HSE06 hybrid DFT gives Li5Cu3Re8O32 (space group P3) a calculated direct gap Eg^dir of 3.31 eV and a theoretical density of 2.06 g/cc.
r2SCAN meta-GGA predicts that BaZn₂Ge₂O₇ (space group Cmcm, No. 63) has a calculated direct gap Eg^dir of 3.48 eV.